Simulation summary

single-layer NbOBr2 with the NbOI2-type structure, biaxial strain: -1%, polarization reversal: uniform, lattice: fixed | r2SCAN+rVV10 (remark: not checked against measurements) | uniform polarization reversal barrier 3.15 meV per 8-atom cell
an NbOI2-type monolayer of NbOF2, uniform polarization reversal at fixed lattice | DFT (PBEsol) (remark: not checked against measurements) | uniform polarization reversal barrier 4.93 meV per 8-atom cell